Simulation summary

Calculations on Ga$_{4}$Se$_{3}$STe$_{2}$ (space group Cm) with DFT-HSE06 yield an E$_{form}$ of -0.64 eV per atom.